First-principles data

compound, system, theory, remark, result
the reaction AlH2(acac)* → AlH2* + acac* on Ru(0001), acac: acetylacetonate, harmonic transition-state theory on RPBE//rev-vdW-DF2, -, "log10(k1/s⁻¹), forward step, T = 200 °C -15.8; log10(k1/s⁻¹), forward step, T = 300 °C -10.9; log10(k1/s⁻¹), forward step, T = 400 °C -7.5; log₁₀(k_−1/s⁻¹), reverse step, per site with θ = 1 for each reacting adsorbate, T = 300 °C 6.6; log10 of the reactive sticking coefficient at 300 °C -10.6"
dissociation step *COOH → *CO + *OH on the (321) facet of Mo, -, harmonic transition-state theory on rev-vdW-DF2, this method missed its lab check on barriers, "log10(k1/s⁻¹), forward step, T = 200 °C 8.5; log10(k1/s⁻¹), forward step, T = 300 °C 9.3; log10(k1/s⁻¹), forward step, T = 400 °C 9.9; log₁₀(k_−1/s⁻¹), reverse step, per site with θ = 1 for each reacting adsorbate, T = 300 °C -6.3"
conversion of the adsorbed aluminum complex Al(acac)Cl2 to AlCl2* and acac* on Al3Sc(111) terminated by a plane of aluminum and scandium atoms, acac: acetylacetonate, harmonic transition-state theory on optB88-vdW//rev-vdW-DF2, the same calculation in rev-vdW-DF2 missed its lab check on barriers, "log10(k1/s⁻¹), forward step, T = 200 °C 6.0; log10(k1/s⁻¹), forward step, T = 300 °C 7.4; log10(k1/s⁻¹), forward step, T = 400 °C 8.4; log₁₀(k_−1/s⁻¹), reverse step, per site with θ = 1 for each reacting adsorbate, T = 300 °C 10.0; log10 of the reactive sticking coefficient at 300 °C 0.0"
the reaction Rh(CH2CHCH2)2* + O* → Rh(CH2CHCH2)(CH2CHCH)* + OH* on Rh(111), -, harmonic transition-state theory on r²SCAN+rVV10//rev-vdW-DF2, the same calculation in rev-vdW-DF2 missed its lab check on barriers; the slab's lower magnetic state isn't used, "log10 of the forward rate constant in s⁻¹ at 200 °C, per site at unit coverages -2.3; log10 of the forward rate constant in s⁻¹ at 300 °C, per site at unit coverages 0.4; log10 of the forward rate constant in s⁻¹ at 400 °C, per site at unit coverages 2.3; log₁₀(k_−1/s⁻¹), reverse step, per site with θ = 1 for each reacting adsorbate, T = 300 °C -2.6"